Calculated properties

With GGA-PBEsol, we obtain for Sc₂WC₂ (C2/c, #15) (face: (1 3 1), rich: C) a (131) surface energy γ for the lowest-energy termination at the carbon-rich limit of 1.79 J/m2 and a WF of the (131) termination with the lowest surface energy at the C-rich chemical potential limit of 3.62 eV.